Simulation summary

r2SCAN on HSE06 geometries predicts that Ruᵢ in Si (silicon) (charge +1, spin 1/2, about D2d symmetry, nucleus: Si with 4 Si at 2.35 to 2.37 Å, 4.51 Å from the atom with the most spin, mean of 8 alike) has a net spin on the atom (in its Voronoi cell) of 0.003 electrons.
r2SCAN ΔSCF on r2SCAN+rVV10 geometries predicts that a surface Al atom (bonded to 3 O, and to Cl of the adsorbate; 0.2 Å below the adsorbate-free surface's top heavy atom) beside intact adsorbed AlMe2Cl on bare amorphous Al2O3 (coverage 0.90 per nm²) (remark: its lab check passed, but had no case like this; one small patch, and a learned potential made the glass; at best metastable, as a reacted form is lower) has a core-level Al 2p3/2 binding-energy shift (relative to the substrate's own line) of 0.02 eV, an initial-state part of the Al 2p3/2 shift (relative to the substrate's own line) of -0.16 eV and a final-state (screening) part of the Al 2p3/2 shift (relative to the substrate's own line) of 0.18 eV.
scalar-relativistic MP2 predicts that an isolated pair of neutral Co and Xe atoms (lowest electronic state found, spin-unrestricted) (remark: unlike r2SCAN's) has a net number of unpaired spins (2.2 Å apart) of 1.
HSE06 on r2SCAN geometries predicts that an O atom (bonded to 2 In and 2 Zn; to 2 In and 1 Zn without the defect; 2.37 Å from the defect) at interstitial H (charge -1; as H on metal; nearest metals In at 1.8 Å, In at 1.9 Å, Zn at 2.6 Å, Ga at 2.8 Å and In at 3.4 Å) in InGaZnO₄ (amorphous, low density, 5.24 g/cm³) (remark: such values missed their lab check; a learned potential made the glass; usually not the lowest form at this charge; includes a lasting rearrangement of the glass) has a quadrupole coupling C_Q of ¹⁷O of -2.35 MHz.
optB88-vdW//rev-vdW-DF2 gives the conversion of adsorbed Mo(CH₂CHCHCH₂) and adsorbed oxygen into adsorbed Mo(CH₂CHCCH₂) and adsorbed OH on Mo(110) (remark: the same calculation in rev-vdW-DF2 missed its lab check) an activation barrier from the separately adsorbed reactants of 1.81 eV.
LAK with a full core hole on r2SCAN geometries predicts that an O atom (neighbours Ga at 1.81 Å (which has 5 O), In at 2.13 Å (6 O), In at 2.18 Å (6 O)) in amorphous phase of In-Ga-Zn-O with 3:1:1 cation stoichiometry (defect-free, melt-quenched sample 1, broadened by 1 eV, energy scale aligned to the experimental peak of ZnO) (remark: such values missed their lab check; a learned potential made the glass) has an onset of the O K-edge absorption (where the cross-section reaches 0.25 Mb) of 532.22 eV, a centroid of the O K-edge absorption (over 528 to 548 eV) of 538.15 eV, a peak energy of the O K-edge absorption (1st of 2 peaks) of 534.4 eV and a peak energy of the O K-edge absorption (2nd of 2 peaks) of 537.8 eV.
rev-vdW-DF2 gives the reaction Rh(EtCp)(chd)* → Rh(cyclo[C(CHCH3)CHCHCHCH])(chd)* + H* on Rh(211) (chd: 1,3-cyclohexadiene) a C-H distance in the transition state (breaking bond) of 1.45 Å, a magnitude of the transition state's imaginary frequency (rigid slab) of 822 cm-1, a net Bader charge on the adsorbate in the transition state of -0.13 e and a zero-point correction to the forward barrier of -0.16 eV.
r2SCAN+rVV10 gives a free-standing (101) film of 8 cation layers cut from polar orthorhombic (Pca21) Hf0.5Zr0.5O2 (polar axis c, Hf and Zr in alternate planes, in-plane lattice relaxed, with areas as cut, bare, faces named by its polarization as cut) (remark: not checked against measurements; the film left that phase as it relaxed, and what it became depends on the search) a mean bond length of O bound to 2 cations (at the polarization's negative face) of 2.00 Å, a mean Bader charge of O bound to 2 cations (at the polarization's negative face) of -1.26 e, a mean bond length of O bound to 3 cations (at the polarization's negative face) of 2.10 Å and a mean Bader charge of O bound to 3 cations (at the polarization's negative face) of -1.31 e.
ωB97M-V//ωB97X-D3(BJ) predicts that gaseous CH2Cl (name: chloromethyl radical) has a C 2p share of the extra electron's orbital in the relaxed anion of 70 %, a C 2s share of the extra electron's orbital in the relaxed anion of 14 %, a Cl 3p share of the extra electron's orbital in the relaxed anion of 13 % and a root-mean-square radius of the extra electron's orbital in the relaxed anion of 1.5 Å.
HSE06 gives cation-codoped polar orthorhombic Hf₀.₅Zr₀.₅O₂ containing In (12.5% of cation sites) and Nb (12.5% of cation sites) (fully relaxed, single Hf₁₂Zr₁₂In₄Nb₄O₆₄ SQS) (remark: not checked against measurements) a mean optical permittivity of 4.66.
transition-state theory on rev-vdW-DF2//r2SCAN+rVV10 (no better than guessing on published processes) predicts that the initial uptake of tetrakis(dimethylamido)hafnium after the inhibitor trimethoxy(phenyl)silane (100 Pa; a layer with a one-molecule gap in each cell wherever it stays) on pair of bare W(110) and, as its reference, amorphous HfO₂ with 6.7 OH/nm² (at 10 Pa precursor) (remark: this method missed its lab check on sticking probabilities; first steps on ideal surfaces, not a film's selectivity; one patch of a glass that a learned potential made; this approach missed its lab check on selectivity; uptake on HfO2 is rough; uptake on W(110) may be too high) has a log10 of the uptake rate on W(110) over that on HfO2 (250 °C) of 10.9 and a log10 of the uptake rate on W(110) over that on HfO2 (350 °C) of 10.6.
HSE06 ΔSCF on r2SCAN+rVV10 geometries gives a Cl atom (bonded to Hf; accepting an H bond from N; one of 3 alike) of intact adsorbed HfCl4 on β-Si3N4(0001) with 6.0 NH2 and 6.0 NH per nm² (coverage 0.67 per nm²) (remark: not checked against measurements) a core-level Cl 2p3/2 binding-energy shift (relative to Cl bonded to Hf in gaseous HfCl4) of -2.65 eV.
r²SCAN gives an O atom (bonded to 4 In; 2.72 Å from the defect) at interstitial H (charge +1; as a hydroxyl; nearest metals In at 2.4 Å, In at 2.6 Å, In at 2.7 Å, In at 2.7 Å and Ga at 2.9 Å) in a-In-Ga-O (cation ratio In:Ga = 2:1) (remark: such values missed their lab check; a learned potential made the glass; the sign means little, as η is near 1) a quadrupole coupling C_Q of ¹⁷O of 3.37 MHz and a field-gradient asymmetry η of 0.99.
r²SCAN gives an H atom (of a hydroxyl; nearest O at 1.012 and 1.53 Å; its O has Zn at 1.98 Å (which has 4 O), In at 2.17 Å (4 O), In at 2.21 Å (6 O)) at interstitial H (charge -1; as a hydroxyl; nearest metals Zn at 2.4 Å, Ga at 2.5 Å, In at 2.7 Å, In at 2.7 Å and In at 2.7 Å) in amorphous phase of In-Ga-Zn-O with 2:1:3 cation stoichiometry (remark: such values missed their lab check, which had only other elements; a learned potential made the glass; metals trap two of the electrons, and in HSE06 such forms are almost never as stable as charge +1; includes a lasting rearrangement of the glass) a quadrupole coupling C_Q of ²H of 0.162 MHz and a field-gradient asymmetry η of 0.04.
PBEsol on HSE06 geometries gives Cl_O in m-zirconia (charge 0, spin 1/2, on the O site with 3 Zr at a mean 2.09 Å, about C1 symmetry, nucleus: Cl with 3 Zr at 2.44 to 2.60 Å and 3 O at 2.64 to 2.71 Å, part of the defect, 2.44 Å from the atom with the most spin) a quadrupole coupling eQVzz/h of ³⁵Cl of 10.3 MHz and a net spin on the atom (in its Voronoi cell) of 0.013 electrons.
HSE06 gives H_N in zinc-blende boron nitride (charge state +1, 1 unpaired electron) (remark: from a small supercell, whose images affect the defect strongly) an on-site force constant of H (softest direction) of 4.1 eV/Å², an on-site force constant of H (intermediate direction) of 4.2 eV/Å² and an on-site force constant of H (stiffest direction) of 16.8 eV/Å².
rev-vdW-DF2 predicts that SiF₄ adsorbed on Si-terminated IrSi(011) (axes b < a < c) (remark: this method missed its lab check) has an adsorption energy (negative if bound) of -0.24 eV and a formation energy (against HF(g), SiH4(g) and H2(g)) of -5.39 eV.
PBEsol gives an adsorbed niobium cluster of 3 atoms on single-layer MoS₂ (putative global minimum, unreacted with the surface) (remark: the same calculation in r2SCAN+rVV10 missed its lab check; rests on an intact structure that is metastable against reacting with the surface) a binding energy per atom against isolated adatoms (positive if bound) of 1.90 eV and an energy per atom relative to the bulk metal of 2.61 eV.
r²SCAN predicts that an O atom (bonded to 1 Ga and 2 Zn; 3.41 Å from the defect) at an O vacancy holding one H (charge -1; as H on metal; the missing O was bonded to 2 In and 2 Zn; nearest metals Zn at 1.6 Å, In at 1.9 Å, Zn at 2.3 Å, In at 2.8 Å and Zn at 3.5 Å) in amorphous phase of In-Ga-Zn-O with 1:1:2 cation stoichiometry (remark: such values missed their lab check; a learned potential made the glass; metals trap two of the electrons, and in HSE06 such forms are almost never as stable as charge +1; the sign means little, as η is near 1) has a quadrupole coupling C_Q of ¹⁷O of -4.21 MHz and a field-gradient asymmetry η of 0.95.
rev-vdW-DF2 predicts that an ordered monolayer of the thiol C10H5F17S (R-SH → RS* + ½ H2, R = 1H,1H,2H,2H-perfluorodecyl) on bare Au(111) substrate (molecular coverage 2.29 nm⁻², 1 per periodic cell) (remark: this kind of calculation missed its lab check; without the metal adatoms that real thiolates bind; such changes were mostly too negative; without the herringbone reconstruction) has a change in work function on coating of -0.21 eV.
transition-state theory on rev-vdW-DF2//r2SCAN+rVV10 predicts that H2O adsorbed on a full inhibitor layer of pivalic acid (bound by tBuCOOH → C5H9O2* + ½ H2; 3.4 per nm²) on clean copper (111) surface (1.48 nm² surface unit cell) (remark: r2SCAN+rVV10 missed its lab check on layers' densities and losses) has a Arrhenius activation energy of molecular desorption (250 °C) of 0.88 eV, a log10 of the rate constant of molecular desorption in s⁻¹ (150 °C) of 6.3, a log10 of the rate constant of molecular desorption in s⁻¹ (250 °C) of 8.3, a log10 of the rate constant of molecular desorption in s⁻¹ (350 °C) of 9.6 and a log10 of the rate constant of molecular desorption in s⁻¹ (450 °C) of 10.6.
RPBE on r2SCAN+rVV10 geometries predicts that tetragonal-phase (P4mm) BaTiO₃(001) with SrO-terminated SrRuO₃(001) top and bottom contacts shorted together (17 cation planes thick, ending in TiO2, cubic perovskite SrRuO3 strained to fit the film, abrupt single-domain model, with Zr in place of all the outermost cations at its top interface) (remark: not checked against measurements; a band edge is near the Fermi level in r2SCAN+rVV10, so carriers may spill into the film) has a difference between the polarities in the two interfaces' mean electron barrier (polarized up minus down) of 0.31 eV.
r²SCAN gives an In atom (bonded to 5 O; 2.74 Å from the defect) at interstitial H (charge -1; as a hydroxyl; nearest metals Ga at 2.3 Å, In at 2.7 Å, In at 2.7 Å, Zn at 3.1 Å and In at 3.2 Å) in amorphous phase of In-Ga-Zn-O with 3:1:2 cation stoichiometry (remark: not checked against measurements; a learned potential made the glass; metals trap two of the electrons, and in HSE06 such forms are almost never as stable as charge +1; includes a lasting rearrangement of the glass; without the cell's charged background, about 0.2 eV higher per unit of positive charge; with the core hole its sign may differ) an initial-state In 1s binding-energy shift (relative to its element's mean in the defect-free film) of -0.16 eV and an initial-state In 1s binding-energy shift (relative to the same atom without the defect) of -0.15 eV.
DD-PBE0 on r2SCAN geometries gives interstitial Al in amorphous SiO₂ (q = +3, midgap Fermi level, mean over the most stable site in each supercell) (remark: not checked against measurements; a learned potential made the glass) a solution energy (against a free Al atom) of -1.41 eV.
ωB97M-V/C-PCM//B3LYP-D4 with no outer waters and a literature proton hydration energy gives the aqueous equilibrium [NbOCl(OH)3(H2O)]⁻ + Cl⁻ + H⁺ ⇌ [NbOCl2(OH)2(H2O)]⁻ + H2O (remark: not checked against measurements, and ωB97M-V/SMD's mean absolute error on binding constants is 8.1 log units) a log10 of the equilibrium constant at 25 °C of 2.8.
r²SCAN gives Pᵢ in zinc-blende cadmium sulfide a distance from the P atom to its nearest neighbour, S (charge +3) of 2.10 Å, a distance from the P atom to its nearest neighbour, S (charge +2) of 2.05 Å, a distance from the P atom to its nearest neighbour, S (charge +1) of 2.18 Å, a distance from the P atom to its nearest neighbour, S (charge 0) of 2.06 Å and a distance from the P atom to its nearest neighbour, S (charge -1) of 2.09 Å.
B2GP-PLYP-D3(BJ)//ωB97X-D3(BJ) predicts that e + SiF₃(NCO) → F + SiF₂(NCO)+ + 2e (dissociative ionization, gas phase) (remark: not checked against measurements) has a thermochemical threshold energy at 0 K of 15.18 eV.
ωB97M-V//ωB97X-D3(BJ) predicts that gaseous ZrFCl2 (name: dichlorofluorozirconium) (remark: not checked against measurements; a ground state's spin is unsure) has an adiabatic electron affinity of 1.30 eV and an anion vertical detachment energy of 1.37 eV.
r2SCAN+rVV10 predicts that a Co atom (bonded to 7 C, and to 2 Ru of the surface) of intact adsorbed CoCp(CO)2 on Ru(0001) with a quarter monolayer of atomic oxygen adsorbed at hcp hollows in a (2×2) arrangement (adsorbed at an areal density of 0.99/nm²) has a shortest bond length Co-C of 1.88 Å, a longest bond length Co-C of 2.09 Å, a shortest bond length Co-Ru (to the surface) of 2.60 Å, a longest bond length Co-Ru (to the surface) of 2.61 Å and a height above the adsorbate-free surface's top heavy atom of 1.1 Å.
r2SCAN-D4/SMD//B3LYP-D4 with no outer waters gives the aqueous conversion of [Mn(NH3)(OH)(H2O)4]⁺ (octahedral, sextet) to [Mn(NH3)(OH)(H2O)3]⁺ (trigonal bipyramidal, sextet) (reaction balanced with liquid water) (remark: not checked against measurements) a standard Gibbs energy change at 25 °C of 2.2 kJ/mol.
RPBE predicts that Sn_Si at the Σ11 (113)[11̄0] symmetric tilt grain boundary in CaF2-type CoSi₂ (one segregated atom for every 0.94 nm² of boundary) (remark: not checked against measurements; the fracture surfaces are metastable) has a Rice-Wang change in the work of separation per solute atom (negative if embrittling) (solute left where the cleavage finds it) of -0.65 eV.
LAK on r2SCAN geometries gives an O atom (bonded to 4 In; 3.83 Å from the defect) at interstitial H (charge +1; as a hydroxyl; nearest metals Zn at 2.4 Å, Zn at 2.6 Å, In at 2.6 Å, In at 2.8 Å and In at 3.0 Å) in amorphous In-Zn oxide (In:Zn = 1:1) (remark: such values missed their lab check; a learned potential made the glass; the sign means little, as η is near 1) a quadrupole coupling C_Q of ¹⁷O of 1.70 MHz.